Compound, Case, Theory, Remark, Log10 of the uptake rate on Cu(111) over that on SiOCH (150 °C), Log10 of the uptake rate on Cu(111) over that on SiOCH (250 °C), Log10 of the uptake rate on Cu(111) over that on SiOCH (350 °C)
pristine Cu(111) against a methylated amorphous SiO2 model of SiOCH bearing 2.8 Si-CH3 and 1.4 OH groups per nm², "initial uptake of RuO4 after the inhibitor 1,3-dimethylimidazol-2-ylidene (100 Pa; a layer with a one-molecule gap in each cell wherever it stays), partial pressure of the precursor: 10 Pa", transition-state theory on rev-vdW-DF2//r2SCAN+rVV10 (no better than guessing on published processes), "this method missed its lab check on sticking probabilities; first steps on ideal surfaces, not a film's selectivity; one patch of a glass that a learned potential made; the slab may have a lower form; this approach missed its lab check on selectivity; uptake on Cu(111) may be too high; uptake on SiOCH may be too low", 13.8, 11.9, 10.6